{"formula": "Sr6SiSn2", "sg": "P-62m", "xc": "PET-MAD-S 1.6 (machine-learned potential)", "lowest optical phonon at the zone centre (negative if imaginary) [cm⁻¹]": 61.43}
{"formula": "intermetallic CoNi5", "sg": "P4/mmm", "xc": "PET-OMat-S (machine-learned potential)", "lowest optical phonon at the zone centre (negative if imaginary) [cm⁻¹]": 108.4}
{"formula": "Ta3AsP2", "sg": "P-6m2", "xc": "PBEsol", "lowest optical phonon at the zone centre (negative if imaginary) [cm⁻¹]": 127.3}
{"formula": "vanadium palladium silver sulfide V2PdAgS4", "sg": "P-3m1", "xc": "PBEsol", "lowest optical phonon at the zone centre (negative if imaginary) [cm⁻¹]": 41.29}
{"formula": "lithium zinc silicide Li2ZnSi", "sg": "F-43m", "xc": "SevenNet-l3i5 (machine-learned potential)", "lowest optical phonon at the zone centre (negative if imaginary) [cm⁻¹]": 148.4}
{"formula": "CuSScSe", "sg": "C2/m", "xc": "PBEsol", "lowest optical phonon at the zone centre (negative if imaginary) [cm⁻¹]": 84.73}
{"formula": "Mg2Pb2Se3Te", "sg": "P1", "xc": "PET-MAD-S 1.6 (machine-learned potential)", "lowest optical phonon at the zone centre (negative if imaginary) [cm⁻¹]": 39.29}
{"formula": "potassium lanthanum niobium oxide KLaNb2O6", "sg": "I-42m", "xc": "MACE-MPA-0 (machine-learned potential)", "lowest optical phonon at the zone centre (negative if imaginary) [cm⁻¹]": -61.72}
{"formula": "zirconium titanium chromium nitride Zr2Ti2CrN5", "sg": "I4mm", "xc": "PBEsol", "remark": "not the ground state", "lowest optical phonon at the zone centre (negative if imaginary) [cm⁻¹]": 120.3}
{"formula": "hafnium molybdenum silicide HfMoSi", "sg": "P-62m", "xc": "PET-OMAD-S (machine-learned potential)", "lowest optical phonon at the zone centre (negative if imaginary) [cm⁻¹]": 91.11}
{"formula": "AgBaSbSe3", "sg": "P2_1/m", "xc": "r2SCAN", "lowest optical phonon at the zone centre (negative if imaginary) [cm⁻¹]": -26.89}
{"formula": "intermetallic Nb2PtAl3", "sg": "P6_3/mmc", "xc": "PET-MAD-S 1.6 (machine-learned potential)", "lowest optical phonon at the zone centre (negative if imaginary) [cm⁻¹]": 75.35}